Compound, Case, Method, Remark, log10 k_ads→TS (k in s⁻¹) at 400 °C
"hydroxylated hexagonal La2O3(0001), with 10.0 OH per nm²", "reaction O-HfCl3* + H2O → O-HfCl2(OH)* + HCl (co-reactant's ligand exchange; following O-H* + HfCl4 → O-HfCl3* + HCl; the grafted Hf is bonded to one O and two OH of the surface), 1.20 nm² cell", transition-state theory on r²SCAN+rVV10, this method missed its lab check on barriers; a higher saddle may lie on the way; a lower path may exist; the barrier may be largely the molecule's release from another site, 0.0